* CoMnAs (Pnma), (210)-oriented surface: r²SCAN surface energy σ 1.14 J/m^2